r2SCAN meta-GGA predicts that rhombohedral SrPd4Ga2Al [R-3m, No. 166] has a mean Bader basin volume (Sr) of 19.7 Å³, a mean Bader basin volume (Pd) of 21.9 Å³, a mean Bader basin volume (Ga) of 15.7 Å³ and a mean Bader basin volume (Al) of 5.9 Å³.

r²SCAN+rVV10 gives C5H4N4O [P21/c] a mean Bader basin volume (C) of 9.1 Å³, a mean Bader basin volume (H) of 4.9 Å³, a mean Bader basin volume (O) of 16.0 Å³ and a mean Bader basin volume (N) of 12.6 Å³.

r2SCAN meta-GGA predicts that monoclinic Fr2Tl2Pb [C2/c, No. 15] has a mean Bader basin volume (Fr) of 50.5 Å³, a mean Bader basin volume (Tl) of 43.7 Å³ and a mean Bader basin volume (Pb) of 49.5 Å³.

r²SCAN+rVV10 gives monoclinic C15H6F4INO [P21, No. 4] a mean Bader basin volume (C) of 9.3 Å³, a mean Bader basin volume (H) of 6.5 Å³, a mean Bader basin volume (O) of 12.9 Å³, a mean Bader basin volume (N) of 16.3 Å³, a mean Bader basin volume (I) of 43.6 Å³ and a mean Bader basin volume (F) of 15.5 Å³.

r2SCAN meta-GGA predicts that monoclinic Y4PtAsS2 [P2/m, No. 10] has a mean Bader basin volume (Y) of 15.3 Å³, a mean Bader basin volume (Pt) of 33.7 Å³, a mean Bader basin volume (As) of 32.4 Å³ and a mean Bader basin volume (S) of 28.4 Å³.

r2SCAN meta-GGA gives tetragonal Zr2RhAu3 [P4mm, No. 99] a mean Bader basin volume (Zr) of 13.0 Å³, a mean Bader basin volume (Rh) of 19.3 Å³ and a mean Bader basin volume (Au) of 21.2 Å³.

r²SCAN+rVV10 predicts that monoclinic Y3ScC2 [C2/m, No. 12] has a mean Bader basin volume (Y) of 22.8 Å³, a mean Bader basin volume (Sc) of 18.4 Å³ and a mean Bader basin volume (C) of 21.1 Å³.

r2SCAN meta-GGA predicts that Tl2Cr3O12 [Pbcn] has a mean Bader basin volume (Tl) of 15.3 Å³, a mean Bader basin volume (Cr) of 7.4 Å³ and a mean Bader basin volume (O) of 16.3 Å³.

r2SCAN meta-GGA predicts that orthorhombic Ni6SiB2 [Immm, No. 71] has a mean Bader basin volume (Ni) of 10.1 Å³, a mean Bader basin volume (Si) of 10.0 Å³ and a mean Bader basin volume (B) of 6.8 Å³.

r²SCAN+U predicts that monoclinic BaAgCuF6 [C2, No. 5] has a mean Bader basin volume (Ag) of 15.6 Å³, a mean Bader basin volume (Ba) of 25.7 Å³, a mean Bader basin volume (Cu) of 9.2 Å³ and a mean Bader basin volume (F) of 15.4 Å³.

r2SCAN meta-GGA gives La3Ru2 [R-3c] a mean Bader basin volume (La) of 27.2 Å³ and a mean Bader basin volume (Ru) of 30.6 Å³.

r²SCAN+rVV10 gives tetragonal Sr2CaAsCl3 [P4/mmm, No. 123] a mean Bader basin volume (Sr) of 19.0 Å³, a mean Bader basin volume (Ca) of 15.1 Å³, a mean Bader basin volume (As) of 44.2 Å³ and a mean Bader basin volume (Cl) of 36.7 Å³.

r2SCAN meta-GGA predicts that Rb2Ca2Si3O9 [Pc] has a mean Bader basin volume (Rb) of 27.0 Å³, a mean Bader basin volume (Ca) of 12.9 Å³, a mean Bader basin volume (Si) of 2.9 Å³ and a mean Bader basin volume (O) of 18.4 Å³.

r2SCAN meta-GGA gives tetragonal Ba2Mg4In3Al [P-4m2, No. 115] a mean Bader basin volume (Ba) of 30.7 Å³, a mean Bader basin volume (Mg) of 10.6 Å³, a mean Bader basin volume (In) of 50.0 Å³ and a mean Bader basin volume (Al) of 39.0 Å³.

r2SCAN meta-GGA gives triclinic Ca5V3O12F [P-1, No. 2] a mean Bader basin volume (Ca) of 12.0 Å³, a mean Bader basin volume (V) of 7.3 Å³, a mean Bader basin volume (O) of 15.2 Å³ and a mean Bader basin volume (F) of 17.3 Å³.

r2SCAN meta-GGA predicts that rhombohedral Ni2RuPtAl4 [R-3m, No. 166] has a mean Bader basin volume (Ni) of 15.1 Å³, a mean Bader basin volume (Ru) of 25.0 Å³, a mean Bader basin volume (Pt) of 26.6 Å³ and a mean Bader basin volume (Al) of 5.3 Å³.